Simulation summary

Q: What does HSE06-D3(BJ)//r2SCAN+rVV10 give for the reaction SiH2Cl* → SiH2* + Cl* (decomposition of an adsorbed fragment; the group's Cl moves to a surface Si atom that is three or more bonds from its site, and its Si atom bonds to a surface Si atom that is two bonds from its site) at the two atoms of one dimer (Si-SiH2Cl and Si-Cl) on otherwise clean Si(001)-2×1, strained by −3.0% in its plane (2.22 nm² cell) (remark: not checked against measurements)?
A: The reaction energy to the product, at the best site found is -0.85 eV.

Task: estimate the PBEsol ΔSCF on r2SCAN geometries result for P<sub>O</sub> in MgO (magnesium oxide) (Fm-3m) (charge -1, atom: O with 6 Mg at 2.04 to 2.19 Å, 3.1 Å from the defect) (remark: such values missed their lab check).
Answer: ΔBE(O 1s) vs. defect-free bulk -0.68 eV

Q: What does PBEsol ΔSCF on r2SCAN+rVV10 geometries give for a C atom (in C2H8NSi; bonded to 2 H, N and C) of the adsorbed product of the step O-SiH2(NEt2)* → O-SiH2(NHEt)* + CH2=CH2 (earlier: SiH2(NEt2)2 binds at O-H and loses NEt2 as HNEt2) on hydroxylated α-cristobalite SiO<sub>2</sub>(101) (single silanols, 4.9 OH/nm²) (surface concentration Γ = 0.61 nm⁻²) (remark: its lab check passed, but had no case like this; the product may have lower forms)?
A: The C 1s BE (vs. E<sub>vac</sub> of the adsorbate-free surface, one-point calibration to experiment) is 291.69 eV.

Task: estimate the r2SCAN+rVV10 result for a single Mg atom on free-standing graphene with a one-ring six-atom hole (where the adatom comes to rest) (remark: this method missed its lab check).
Answer: distance from the sheet's mid-plane 0.00 Å

Q: What does LAK on r2SCAN geometries give for a Zn atom (bonded to 4 O; 3.29 Å from the defect) at interstitial H (charge +1; as a hydroxyl; nearest metals Zn at 2.4 Å, In at 2.6 Å, Zn at 2.6 Å, Zn at 2.8 Å and In at 2.9 Å) in InGaZnO<sub>4</sub> in a low-density amorphous state at 5.24 g/cm³ (remark: such values missed their lab check; a learned potential made the glass)?
A: The QCC C_Q for Zn-67 is 21.0 MHz.

Task: estimate the HSE06 ΔSCF on r2SCAN+rVV10 geometries result for bare bixbyite In2O3(111) (remark: its calibration, in a metal, may not carry over).
Answer: E<sub>B</sub>(In 3d5/2) (interior site ~4 Å deep, E<sub>vac</sub> = 0, calibrated to one experimental line) 449.38 eV

Task: estimate the r2SCAN ΔSCF on r2SCAN+rVV10 geometries result for a Si atom (in C3H9Si; bonded to 3 C, and to O of the surface) of the adsorbed product of the step SiMe3(NMe2) → SiMe3* + NMe2* on bare, unpassivated (101) surface of the anatase polymorph of TiO<sub>2</sub> (surface concentration Γ = 0.86 nm⁻²) (remark: not checked against measurements; the product may have lower forms).
Answer: Si 2p3/2 core-level shift relative to Si bonded to N and 3 C in gas-phase SiMe3(NMe2) 0.45 eV, initial-state part of the Si 2p3/2 shift (relative to Si bonded to N and 3 C in gaseous SiMe3(NMe2)) 1.60 eV and final-state (screening) part of the Si 2p3/2 shift (relative to Si bonded to N and 3 C in gaseous SiMe3(NMe2)) -1.15 eV

Task: estimate the r2SCAN+rVV10//rev-vdW-DF2 result for cyclopentadiene adsorbed on Al/Rh-terminated RhAl(110) (remark: the same calculation in rev-vdW-DF2 missed its lab check on binding energies).
Answer: adsorption free energy in the harmonic approximation at 200 °C and 10 Pa -0.55 eV, adsorption free energy in the harmonic approximation at 300 °C and 10 Pa -0.27 eV and adsorption free energy in the harmonic approximation at 400 °C and 10 Pa 0.01 eV

Task: estimate the a collision-limit estimate on PBE0-D3(BJ) with Lindemann falloff result for the gas-phase reaction HfCl4 → HfCl3 + Cl (remark: not checked against measurements).
Answer: decadic logarithm of the maximum rate coefficient in s⁻¹ at 300 °C in 100 Pa of N<sub>2</sub> -28.4

Task: estimate the RPBE + defect scattering theory result for Cl<sub>Sc</sub> in Al<sub>2</sub>Sc (Fd-3m) (remark: not checked against measurements).
Answer: specific residual resistivity (dilute limit) 30.2 μΩ cm per at.%

Q: What does r2SCAN on r2SCAN+rVV10 geometries give for a free-standing (101) film of 8 cation layers cut from polar orthorhombic (Pca21) HfO2 (polar axis c, at +3% biaxial strain, bare) (remark: not checked against measurements; it may have no barrier to the lower form; only metastable)?
A: The vacuum level step across the film (positive-polarization side minus negative-polarization side) is -1.46 eV.

Q: What does a mean-field microkinetic model on optB88-vdW//rev-vdW-DF2 (worse than guessing on published processes) give for thermal ALD of Rh on Rh(111) from Rh(EtCp)(chd), then H2O (doses: 10 Pa for 2 s then 100 Pa for 10 s, with 5 s purges, chd: 1,3-cyclohexadiene) (remark: this model missed its lab check; the model has no sink for the precursor's carbon, so any that stays limits growth; no sign that the precursor is stable)?
A: The ALD process window, max. temperature (50–400 °C scanned) is 400 °C.